Calculated properties

We ran ωB97X-D3(BJ) on the transition state for the gas-phase ligand-exchange reaction TaH2I3 + SiH4 → TaH3I2 + SiH3I (singlet path) and found that its Si···I separation in the nascent bond is 2.66 Å and its Mayer bond order of the developing silicon–iodine bond is 0.72.

We ran r²SCAN+rVV10 on a surface O atom (bonded to H and Si, and to Nb of the adsorbate; 3.3 Å below the adsorbate-free surface's top heavy atom) beside intact adsorbed NbCl5 on low-cristobalite SiO2 (101) facet carrying trimethylsilyloxy groups at 2.4/nm² and OH at 2.4/nm² (coverage 0.61 per nm²) (remark: one of several forms of this termination) and found that its d(O–H) is 0.97 Å, its d(O–Si) is 1.68 Å and its oxygen–niobium bond distance to the adsorbate is 2.33 Å.

When copper replacing indium in indium(III) phosphide is calculated with DD-RSH-CAM, the nearest-neighbor Cu-P distance (charge state -1) is 2.41 Å, the distance of the Cu atom from the lattice site, charge -1 is 0.03 Å, the nearest-neighbor Cu-P distance (charge state -2) is 2.35 Å and the distance of the Cu atom from the lattice site, charge -2 is 0.03 Å.

When volume diffusion of Ru in fcc Rh is calculated with GGA-PBEsol (remark: the same calculation in r2SCAN missed its lab check; not relaxed in its magnetic state), the migration energy of the Ru–vacancy pair on Rh sites is 2.41 eV.

We ran r²SCAN on an O atom (bonded to 4 In at 2.17 to 2.24 Å) in amorphous In-Ga oxide (In:Ga = 3:1) (defect-free, quenched sample 5) (remark: such values missed their lab check; a learned potential made the glass) and found that its electric quadrupole coupling constant C_Q of the O-17 nucleus is 2.07 MHz and its quadrupolar asymmetry is 0.63.

We ran HSE06 on r²SCAN geometries on an O atom (bonded to 3 Ga; 3.06 Å from the defect) at interstitial H (charge -1; as a hydroxyl; nearest metals Ga at 2.4 Å, Ga at 2.5 Å, Ga at 2.5 Å, In at 2.9 Å and Ga at 3.2 Å) in a-InGaO (In:Ga = 1:2) (remark: such values missed their lab check; a learned potential made the glass; metals trap two of the electrons, and in HSE06 such forms are almost never as stable as charge +1) and found that its electric quadrupole coupling constant C_Q of the O-17 nucleus is 5.66 MHz.

We ran r²SCAN on Co substituting for Mo at the (211) twin boundary in C11b MoSi2 (one solute atom per 0.85 nm²) (remark: not checked against measurements) and found that its free-surface minus interface segregation energy per solute atom (Rice-Wang, negative = embrittling), with the most stable site on either fracture surface is -1.55 eV, its change in work of separation per unit area (solute at its most stable site on either fracture surface) is -0.29 J/m2 and its free-surface segregation energy ΔE_seg^FS in MoSi2, relative to the solute on a substitutional bulk site, for the most stable site on either fracture surface (negative = segregation favored) is -2.34 eV.

When an F atom (bonded to Si of the surface; 1.4 Å below the adsorbate-free surface's top heavy atom) of reacted SF4 (split into F2S (with no bond to the surface) and 2 × F (on Si)) on Cl-terminated Si(100)-(2×1) (one Cl per dimer atom) (coverage 0.85 per nm²) is calculated with r²SCAN ΔSCF on r²SCAN+rVV10 geometries (remark: its lab check passed, but had no case like this; other products may be lower), the F 1s core-level binding energy (CLBE, from the surface's pre-adsorption vacuum level, aligned to one measured peak) is 691.57 eV.

When hafnium replacing aluminum adjacent to hafnium replacing aluminum in sapphire (aluminum oxide) (charge +1, spin 1/2, about D3 symmetry, nucleus: Al with 6 O at 1.81 to 2.00 Å, 2.92 Å from the atom with the most spin, mean of 6 alike) is calculated with r²SCAN on HSE06 geometries, the e²qQ/h of ²⁷Al is 2.36 MHz and the spin-up minus spin-down electron count in the atom's Voronoi cell is 0.002 electrons.

We ran transition-state theory with Eckart tunneling on r²SCAN-D4//ωB97X-D3(BJ) on the gas-phase insertion reaction of SiF2 with Nb(CH3)3Cl2 giving Nb(SiF2CH3)(CH3)2Cl2 (remark: the same calculation in ωB97M-V missed its lab check on rates; overstated, as the saddle lies below the reactants; may be far slower at low pressure) and found that its decadic logarithm of the reaction rate constant in cm³ per molecule per second at 100 °C in the high-pressure limit is -12.9, its decadic logarithm of the reaction rate constant in cm³ per molecule per second at 200 °C in the high-pressure limit is -13.0, its decadic logarithm of the reaction rate constant in cm³ per molecule per second at 300 °C in the high-pressure limit is -13.1 and its decadic logarithm of the reaction rate constant in cm³ per molecule per second at 400 °C in the high-pressure limit is -13.1.

We ran r²SCAN on an In atom (bonded to 5 O; 3.62 Å from the defect) at interstitial H (charge +1; as a hydroxyl; nearest metals Ga at 2.5 Å, In at 2.6 Å, Ga at 2.6 Å, Ga at 2.7 Å and In at 2.8 Å) in a-InGaO (In:Ga = 1:1) (remark: such values missed their lab check, which had only other elements; a learned potential made the glass; includes a lasting rearrangement of the glass) and found that its ¹¹⁵In NQCC (C_Q) is 174 MHz and its quadrupolar asymmetry is 0.59.

When the reaction O-Ti(NEtMe)3* + H2O → O-Ti(NEtMe)2(OH)* + HNEtMe (co-reactant's ligand exchange; following O-H* + Ti(NEtMe)4 → O-Ti(NEtMe)3* + HNEtMe; the grafted Ti is bonded to one O of the surface) on hydroxylated anatase TiO2(001) surface with a terminal OH density of 4.7 nm⁻² (1.28 nm² cell) is calculated with r²SCAN+rVV10 (remark: not checked against measurements; the starting surface has a lower form), the adsorption energy before reaction, E(adsorbed) − E(separated) is -0.43 eV, the E(separated products) − E(separated reactants) is -0.51 eV, the reaction energy from separated reactants to adsorbed products, before desorption is -0.97 eV and the energy of desorption of the gaseous product is 0.46 eV.

We ran r²SCAN on r²SCAN+rVV10 geometries on an isolated slab with 6 metal-atom layers built from bulk P42/nmc Hf0.5Zr0.5O2 in the (001) orientation (indexed on a 3.6 × 3.6 × 5.2 Å cell, Hf and Zr in alternate planes, with 2 × (O replaced by 2 F) on each face per 26 Å² cell) (remark: not checked against measurements; it may have no barrier to the lower form; only metastable) and found that its surface formation energy (mean of both faces, relative to the crystal and free HF and H2O at 0 K) is -1.02 J/m2 and its total energy referenced to the monoclinic (P21/c) bulk crystal and isolated HF and H2O at T = 0 K is -157.2 meV per cation.

We ran r²SCAN with HSE06 band edges on a copper interstitial defect in silicon carbodiimide nitride (No. 41) (remark: a lower state may be missing) and found that its ZPL (h⁺ capture at q = -1) is 3.36 eV, its Franck–Condon shift for hole capture at charge -1 is 1.01 eV and its free-to-bound emission linewidth at 300 K (hole capture in charge state -1) is 0.79 eV.

When vacancy-mediated zirconium diffusion in iridium dioxide (No. 136) (on Ir's site, paired with a vacancy of Ir, rich limits set by the pure elements or spontaneous vacancies, ignoring other compounds) is calculated with r²SCAN (remark: this method missed its lab check; a structure wasn't relaxed in its final electronic state; diffusion in real samples may be far faster), the Ir-rich activation energy for diffusion via equilibrium vacancies is 8.61 eV and the O-rich activation energy for diffusion via equilibrium vacancies is 5.75 eV.

We ran ωB97M-V//ωB97X-D3(BJ) on the gas-phase oxygen transfer Cu(hfac) + N2O → CuO(hfac) + N2 (hfac: hexafluoroacetylacetonate) (remark: spin-contaminated) and found that its Eckart κ(T) at T = 100 °C for the highest TS of the reaction on the singlet surface is 1.3, its Eckart κ(T) at T = 200 °C for the highest TS of the reaction on the singlet surface is 1.2, its Eckart κ(T) at T = 300 °C for the highest TS of the reaction on the singlet surface is 1.1 and its Eckart κ(T) at T = 400 °C for the highest TS of the reaction on the singlet surface is 1.1.

We ran r²SCAN+rVV10 + harmonic transition-state theory on rescaled r²SCAN geometries and vibrations on B migration by the interstitial mechanism in HfC (Fm-3m) (under 1 bar each of B2H6 and H2, as if the solution stayed dilute and no compound formed) (remark: not checked against measurements) and found that its base-10 logarithm of the permeability in atoms per meter per second at 100 °C is -19.5, its base-10 logarithm of the permeability in atoms per meter per second at 400 °C is 1.5 and its base-10 logarithm of the permeability in atoms per meter per second at 800 °C is 11.3.

When a surface N atom (bonded to 3 H and Hf; 1.0 Å above the adsorbate-free surface's top heavy atom) beside reacted HF (split into F (on Hf) and H (on N)) on aminated monoclinic HfO2(001) (bridging NH2: 3.8 nm⁻², bridging OH: 3.8 nm⁻²) (coverage 0.95 per nm²) is calculated with HSE06 ΔSCF on r²SCAN+rVV10 geometries (remark: its lab check passed, but had no case like this; the surface is metastable, as it has a lower form; other products may be lower), the N 1s core-level binding energy (CLBE, from the surface's pre-adsorption vacuum level, aligned to one measured peak) is 405.19 eV.

We ran r²SCAN with HSE06 band edges on Pb on Ce's site in ceria (CeO2) (Fm-3m) and found that its highest stable charge q is 3 e and its lowest stable charge state is -2 e.

We ran ωB97M-V/SMD//B3LYP-D4 on Hf–N bond cleavage in HfF3-NH2 (a cluster model of the oxidized hafnium nitride surface) by F⁻ in aqueous solution (3 further explicit waters, etchant at 1 mol/L, a path on which the metal first binds the new group) (remark: this method missed its lab check; the change with temperature is unreliable; the metal has fewer neighbors than in many solids, so may react far more easily than its film; the metal may hold too few waters; ωB97M-V's barriers on metals are below measured ones) and found that its Gibbs energy of activation at 80 °C taken as the largest increase from the reactants or any preceding minimum is 49.5 kJ/mol and its log10 of the pseudo-first-order Eyring rate constant per bond in s⁻¹ at 80 °C and 1 mol/L etchant is 5.5.

We ran r²SCAN on nitrogen replacing oxygen adjacent to a vacancy on the oxygen sublattice in romarchite (stannous oxide) (charge +1, C1 symmetry, local vibrational mode: the only one) (remark: its lab check passed, but had no case like this) and found that its harmonic ¹⁴N → ¹⁵N isotope shift for the defect N atom is -13.8 cm^-1.

We ran r²SCAN+rVV10 on 7.5 HCl nm⁻² on initially bare hexagonal La2O3(0001) (1.20 nm² cell) (remark: a rebuilt layer, which a real surface needn't reach; from a provisional projection) and found that its bond-averaged ICOHP before surface treatment for the retained back bonds to oxygen of a raised surface lanthanum atom binding 4 added Cl is -2.80 eV and its avg. intact La-O back-bond ICOHP (after modification, lifted surface La bonded to 4 added Cl) is -4.42 eV.

When INT1 on the aqueous pathway for OH⁻ scission of the Si–Si bond of the silicon model cluster SiH(SiH3)2–SiH3 (no further explicit waters, etchant at 1 mol/L, associative path; at this point: adduct) is calculated with B3LYP-D4/C-PCM, the r(Si–Si_leaving) is 2.852 Å, the length of the new Si-O bond is 1.750 Å and the angle between the newly formed bond and the leaving-group bond is 171 degrees.

When Si on B's site in BN (F-43m) (charge 0, spin 1/2, about C3v symmetry, nucleus: B with 4 N at 1.54 to 1.58 Å, 2.62 Å from the atom with the most spin, mean of 3 alike) is calculated with HSE06 (remark: this charge is never the stable one; the cell is far too small for this state), the ¹¹B nuclear quadrupole coupling eQV_zz/h is 0.48 MHz, the η_EFG is 0.75, the spin-up minus spin-down electron count in the atom's Voronoi cell is 0.010 electrons and the PAW-sphere p spin population of the atom is 0.004 electrons.